r²SCAN gives the magnesium zinc vanadium oxide Mg3ZnV2O8 [R-3m] (uniaxial strain ε = -1.2% along [0001]) a mean transverse normal strain of 0.346 %.

r²SCAN gives Cu4P3S4 [P-1] a volume per atom of 18.2 Å3/atom.